With r2SCAN, we obtain for the (110) surface of Fe2BeSi (I4/mmm) a γ_surf of 2.40 J/m².